Simulation summary

Formula, Space group, System, Theory, Remark, Result
Ir interstitial in a-Zr₂Al₂O₇, -, "for q = 0, averaged over cells with only the lowest-energy site of each counted", PBEsol on r²SCAN geometries, not checked against measurements; a learned potential made the glass, incorporation energy with respect to bulk Ir 4.17 eV; E_sol (ref. free Ir atom) -4.20 eV
TiC, Fm3̄m, Re interstitial (Reᵢ), optB86b-vdW on r²SCAN geometries, not checked against measurements; it pushes an atom of Ti off its site, heat of solution of Re from bulk rhenium 8.95 eV
Mo₂C, Pbcn, "bound N–vacancy pair, with the vacancy on the Mo site,, 5-fold Mo-coordinated N, matrix C moved away from the lattice positions, vacancy E_f included, relative to N in N₂(g) and removed Mo in its elemental phase", PBEsol on rescaled r²SCAN geometries, not checked against measurements, solution energy without ZPE correction 2.23 eV; energy of dissolution (r2SCAN ZPVE included) 2.25 eV
Ta2C, P-3m1, "O trapped at a vacancy of Ta, O next to 5 Ta and 1 C, host C displaced off the lattice sites, including the vacancy's formation, O taken from H2O with release of H2, removed Ta referred to the pure element", PBEsol on rescaled r²SCAN geometries, not checked against measurements, solution energy without ZPE correction 4.33 eV; energy of dissolution (r2SCAN ZPVE included) 4.12 eV
an extra La atom in amorphous GeO2, -, "charge +3, Fermi level at mid-gap, mean over cells' lowest sites", PBEsol on r²SCAN geometries, not checked against measurements; a learned potential made the glass, incorporation energy with respect to bulk La -5.32 eV; E_sol (ref. free La atom) -10.06 eV
Ag, Fm3̄m, Cu substitutional (CuAg), RPBE on r²SCAN geometries, not checked against measurements, heat of solution of Cu from bulk copper 0.35 eV
Y atom dissolved interstitially in amorphous SiBCN with 8% H content, -, "charge q = +1, EF − E_VBM = Eg/2, mean of the per-cell minimum-energy sites", PBEsol on r²SCAN geometries, not checked against measurements; the glass is a bond-switching model; the guest binds to a flaw of the glass in some cells; the glass settled further in some cells, incorporation energy with respect to bulk Y -3.53 eV; E_sol (ref. free Y atom) -8.14 eV
TiB₂, P6/mmm, "Ca atom occupying a Ti lattice site (CaTi), element-rich limits at μi = μi(pure element) or where a vacancy formation energy reaches zero, other compounds neglected", optB86b-vdW on r²SCAN geometries, not checked against measurements; may not be converged with the cell's size, "solution energy of Ca under Ti-rich conditions, relative to bulk Ca 3.81 eV; solution energy of Ca under B-rich conditions, relative to bulk Ca 0.52 eV"
NbC, Fm-3m, Zn on Nb's site, r²SCAN, not checked against measurements, "Zn impurity formation energy, referenced to bulk Zn and bulk Nb 3.83 eV"
AlTa₂C, P6₃/mmc, La atom occupying an Al lattice site (LaAl), r²SCAN, not checked against measurements, "La impurity formation energy, referenced to bulk La and bulk Al 3.61 eV"
AlOs, Pm3̄m, "Co atom occupying an Os lattice site (CoOs), element-rich limits at μi = μi(pure element) or where a vacancy formation energy reaches zero, other compounds neglected", PBEsol on r²SCAN geometries, not checked against measurements, "solution energy of Co under Os-rich conditions, relative to bulk Co -0.31 eV; solution energy of Co under Al-rich conditions, relative to bulk Co -1.02 eV"
one Au interstitial in carbon-doped oxide (SiCOH) with one in four bridges being CH₂, -, "charge q = +1, EF − E_VBM = Eg/2, mean of the per-cell minimum-energy sites", HSE06 on r²SCAN geometries, not checked against measurements; the glass is a bond-switching model, E_sol (ref. free Au atom) 0.38 eV
NiSi, Pnma, "Hf atom occupying a Si lattice site (HfSi), element-rich limits at μi = μi(pure element) or where a vacancy formation energy reaches zero, other compounds neglected", PBEsol on r²SCAN geometries, not checked against measurements, "solution energy of Hf under Ni-rich conditions, relative to bulk Hf -0.23 eV; solution energy of Hf under Si-rich conditions, relative to bulk Hf 0.96 eV"
Ti, P63/mmc, Fe on Ti's site, optB86b-vdW on r²SCAN geometries, not checked against measurements, heat of solution of Fe from bulk iron 0.44 eV
RuAl, Pm-3m, "Rh on Al's site, rich limits set by the pure elements or spontaneous vacancies, ignoring other compounds", r²SCAN, not checked against measurements, "solution energy of Rh under Ru-rich conditions, relative to bulk Rh 0.88 eV; solution energy of Rh under Al-rich conditions, relative to bulk Rh 2.31 eV"
ZrB₂, P6/mmm, Cd atom occupying a B lattice site (CdB), r²SCAN, not checked against measurements; may not be converged with the cell's size, "Cd impurity formation energy, referenced to bulk Cd and bulk B 6.34 eV"